orthorhombic Ge4TiV (110) (space group F222), 8.5 Å thin film by PBEsol -> density of states within about 0.2 eV of the Fermi energy 0.601 states/eV per atom, spin polarisation near the Fermi level 11.46 %, maximum spin magnetic moment on a single atom 1.213 μ_B
tetragonal IrLaSi3 (100) (space group I4mm), 4.3 Å thin film by RPBE -> density of states within about 0.2 eV of the Fermi energy 0.651 states/eV per atom
monoclinic HfSe2Te2Zr (space group P2/m) by LDA -> density of states within about 0.2 eV of the Fermi energy 0.231 states/eV per atom
NbCu (space group P63/mmc), (11-20) surface, 8.0 Å film by PBE -> density of states within about 0.2 eV of the Fermi energy 0.751 states/eV per atom
ZrTiN2 (space group P-6m2), (11-20) surface, 7.6 Å film by LDA -> density of states within about 0.2 eV of the Fermi energy 0.520 states/eV per atom
tetragonal ordered Sn0.75Si0.25 (110) (space group I-42d), 5.6 Å thin film by PBEsol -> density of states within about 0.2 eV of the Fermi energy 0.505 states/eV per atom
monoclinic Fe3Ni4 (001) (space group C2/m), 11.6 Å thin film by PBE -> density of states within about 0.2 eV of the Fermi energy 0.999 states/eV per atom, spin polarisation near the Fermi level -65.48 %, maximum spin magnetic moment on a single atom 2.678 μ_B
R8 Ge (11-20), film thickness: 17.5 Å, termination: H by PBE (remark: doubtful) -> density of states within about 0.2 eV of the Fermi energy 0.042 states/eV per atom
rutile O2V (100), 4.6 Å thin film by LDA (remark: doubtful) -> density of states within about 0.2 eV of the Fermi energy 0.967 states/eV per atom
trigonal ordered W0.5Mo0.5N (11-20) (space group P3m1), 7.3 Å thin film by PBE -> density of states within about 0.2 eV of the Fermi energy 0.460 states/eV per atom
TaP (space group P-6m2), (11-20) surface, 16.4 Å film by SCAN -> density of states within about 0.2 eV of the Fermi energy 0.302 states/eV per atom
fluorite-type NiSi2 (111), 12.4 Å thin film by LDA -> density of states within about 0.2 eV of the Fermi energy 0.311 states/eV per atom